Calculated properties

Within RPBE//r2SCAN+rVV10, the reaction CH3* + H* → CH4(g) (recombinative desorption) at two neighbouring rebonded atoms at a step's foot (Si-CH3 and Si-H) on otherwise H-covered Si(001)-(2×1) with SB steps (rebonded) (4.73 nm² cell) (remark: not checked against measurements; a state with two lone dangling bonds may have a lower, spin-polarized form) is found to have a ΔE_rxn (separated products) of 1.72 eV, a ΔE_rxn (adsorbed products, before desorption) of 1.80 eV and a desorption energy of the gaseous product of -0.08 eV.
Within r2SCAN+rVV10, the reaction [CH3O3S]* + MoCl5 → Cl* + [CH3O3S]MoCl4 at a full inhibitor layer of methanesulfonic acid (bound by MeSO3H + OH* → CH3SO3* + H2O; 3.6 per nm²) on a-Al2O3 with a surface OH coverage of 7.2 per nm² (1.11 nm² cell) (remark: not checked against measurements; in the adsorbed product the ligand only bridges to the surface; one patch of a glass that a learned potential made; the slab has a lower form) is found to have an energy change of reaction from isolated reactants to adsorbed products of -0.67 eV.
Within rev-vdW-DF2 on r2SCAN+rVV10 geometries, the reaction B-N + NH3 → B-NH2 + H-N of one molecule with one B-N bond in amorphous sp²-bonded BN (lowest found in a search over such bonds) (remark: the same calculation in r2SCAN+rVV10 missed its lab check on reaction energies; the glass is a bond-switching model) is found to have an E(product) − E(empty glass) − E(free molecule) of -2.63 eV.
The reaction Si(nPr)Cl3 → SiC3H7* + Cl* + Cl* + Cl* (Si(nPr)Cl3 = trichloro(propyl)silane) on bare (110) face of tungsten (1.13 nm² cell) was studied in RPBE//r2SCAN+rVV10 (remark: not checked against measurements), where its reaction energy from the separated reactants to the adsorbed products, with the surface annealed equals -3.16 eV.
the reaction TiCpCl2* → TiCpCl* + Cl* on Al-terminated γ-TiAl(110) was studied in r2SCAN+rVV10//rev-vdW-DF2 (remark: this method puts whole depositions too far uphill; the energy of spin polarization is rev-vdW-DF2's; the slab's lower magnetic state isn't used), where its energy change of the surface reaction, each species adsorbed on its own equals 0.21 eV.
The reaction AlMe2(OiPr) → C5H12AlO* + H* (by C-H scission, on the surface's metal atoms; AlMe2(OiPr) = isopropoxodimethylaluminium) on clean TiN(100) (1.16 nm² cell) was studied in RPBE//r2SCAN+rVV10 (remark: not checked against measurements), where its energy change of reaction from isolated reactants to adsorbed products equals 0.52 eV.
Within RPBE//rev-vdW-DF2, the reaction Rh(C2H4)2(Cp)* → Rh(C2H4)(Cp)* + C2H4* on Al/Rh-terminated RhAl(110) (remark: this method puts whole depositions too far uphill) is found to have an energy change of the surface reaction, each species adsorbed on its own of -0.61 eV.
Within rev-vdW-DF2//r2SCAN+rVV10, the reaction MoCl5 → MoCl4* + Cl* at a full inhibitor layer of aniline (bound by aniline + OH* → C6H6N* + H2O; 2.7 per nm²), less one molecule per cell, on amorphous MoO3 with an OH density of 4.1 nm⁻², as a model of native Mo oxide (1.46 nm² cell) (remark: not checked against measurements; its electronic state is in doubt; one patch of a glass that a learned potential made) is found to have an energy change of reaction from isolated reactants to adsorbed products of -1.26 eV.
CH3CH(CH3)NCCH3(ads) → CH3C(CH3)NCCH3(ads) + H(ads) on Al-terminated θ-phase CuAl2(001) was studied in rev-vdW-DF2 (remark: not checked against measurements), where its energy change of the surface reaction, each species adsorbed on its own equals 0.41 eV.
The etch step (*Si)GeCl3 + *Si-Cl → *Si-*Si + GeCl4(g), where the two that stay were already bonded before the step (GeCl4 leaving, with a neighbour's Cl; once the site has reacted with 2 Cl2) on Si0.5Ge0.5(100)-(2×1) slab with every dimer atom bonded to a single Cl (at a site where one Ge atom starts bonded to Cl at 2.17, Cl at 2.17, Cl at 2.17, Si at 2.52 Å, 1.22 nm² cell) was studied in r2SCAN+rVV10 (remark: not checked against measurements; includes the strain of a crowded layer; one random arrangement of the alloy), where its reaction energy to separated products at the most favorable site found equals 0.22 eV and its surface reaction energy before product desorption equals 0.01 eV.
the reaction PF3* → PF2* + F* on Si-terminated CoSi2(111) was studied in optB88-vdW//rev-vdW-DF2 (remark: not checked against measurements), where its energy change of the surface reaction, each species adsorbed on its own equals 0.05 eV.
Within rev-vdW-DF2//r2SCAN+rVV10, the etch step *TiCl + *Cl → TiCl2(g) (the Ti is an adatom, and takes Cl from the terrace) on Ti(0001) at a terrace loading of 3.4 Cl/nm² (1.19 nm² cell) (remark: not checked against measurements; its electronic state is in doubt; r2SCAN+rVV10's magnetism here may be an artefact; the open-shell product is less sure) is found to have a ΔE_rxn (to separated products) of 5.01 eV, a product desorption energy of 4.92 eV and a desorption energy of the gas-phase product from its most stable adsorbed configuration found of 5.14 eV.
Ru–O bond scission of RuO* to Ru* + O* over Ru(10-11) was studied in r2SCAN+rVV10//rev-vdW-DF2 (remark: this method puts whole depositions too far uphill), where its energy change of the surface reaction, each species adsorbed on its own equals -0.23 eV.
Within rev-vdW-DF2, the reaction SiFI3* → SiI3* + F* on Si-terminated IrSi(011) (axes b < a < c) (remark: not checked against measurements) is found to have an energy change of the surface reaction, each species adsorbed on its own of -1.72 eV.
Within optB88-vdW//rev-vdW-DF2, the reaction CH2N* → HCN* + H* on Mo(110) (remark: not checked against measurements) is found to have an energy change of the surface reaction, each species adsorbed on its own of -0.62 eV.
Within rev-vdW-DF2, the bond scission of adsorbed CH3CH(CH)NC(CH3)NCH(CH)CH3 that gives CH3CH(C)NC(CH3)NCH(CH)CH3* and H* on cobalt (0001) (remark: not checked against measurements) is found to have an energy change of the surface reaction, each species adsorbed on its own of -0.09 eV.